First-principles data

| Compound | Space group | Functional | Remark | Computed VBM–CBM gap [eV] |
|---|---|---|---|---|
| VCr7 | P4/mmm, No. 123 | HSE12 | - | 0.00 |
| PtCo3Pd | Imm2, No. 44 | PBEsol | - | 0.00 |
| Hf2Sn3S6Se4 | P3m1 | SCAN+rVV10 | - | 0.91 |
| Hf4O4TeS3 | Pmm2, No. 25 | HSE06+D3 | doubtful: the cells may differ in a second way, such as a distortion that only some of them made, so their differences needn't come from the stated change | 1.35 |